Calculated properties

We ran SCAN+rVV10 on Cs4Cu3Ag (Pmm2) (remark: doubtful: it includes the strain energy of another functional's geometry) and found that its ΔHf is 0.28 eV/atom.
When tetragonal AlLa3O (P4/mmm) is calculated with DFT-PBEsol, the bulk resistivity × MFP, basal plane is 11.21 10⁻¹⁶ Ω m², the ρλ along the c-axis is 17.11 10⁻¹⁶ Ω m², the polycrystalline Poisson's ratio ν (Hill average) is 0.346, the polycrystalline longitudinal sound velocity is 3.821 km/s, the transverse sound velocity vt of the polycrystalline aggregate is 1.854 km/s and the ΘD (elastic) is 215.6 K.
We ran DFT-r2SCAN on cubic BaO4Y2 (Fd-3m) and found that its effective mass of electrons is 0.47 m_0.
We ran mBEEF on rhombohedral GaHf2Mn3 (R-3m) (+1% biaxial strain in the (0001) plane) and found that its atomic volume is 14.2 Å3/atom.
We ran DFT-r2SCAN on KRb3Pt2H4 (P-4m2) (-2.4% uniaxial strain along [100], other dimensions held) and found that its avg. NN distance rNN is 2.117 Å, its shortest center-to-vertex distance in the H coordination polyhedron is 1.655 Å and its first-shell H bond distance (max.) is 1.656 Å.
When monoclinic AgAl2CuMg2 (C2/m) is calculated with HISS, the computed band gap is 0.00 eV.
When Au3Cu2 (Immm) is calculated with DFT-r2SCAN, the atomic volume is 15.2 Å3/atom.
When tetragonal HfO4Ti (I4_1md) is calculated with DFT-HSE06 (remark: without LO-TO splitting), the highest phonon wavenumber at q = 0 (without LO–TO splitting) is 821 cm⁻¹.
We ran N12 on cubic CMn3Pd (Pm-3m) (remark: not the ground state) and found that its net spin moment is 1.59 μB per atom.
When CGeNb2 MAX phase is calculated with DFT-PBEsol, the ρph(300 K) in the ab plane is 19.49 μΩ·cm, the phonon-limited electrical resistivity ρc at 300 K is 17.76 μΩ·cm, the electron-phonon coupling constant λ is 0.435 and the electronic mean free path ℓ at 300 K is 7.351 nm.
We ran HSE03 on trigonal MoSe3TeZr (P3m1) (+1% biaxial strain in the (0001) plane) and found that its DOS within ~0.2 eV of EF is 0.240 states/eV per atom.
We ran DFT-HSE06 on rhombohedral CdS3Te2Zn4 (R3m) (+1.5% biaxial strain in the (11-20) plane) (remark: without LO-TO splitting) and found that its highest phonon wavenumber at q = 0 (without LO–TO splitting) is 322 cm⁻¹.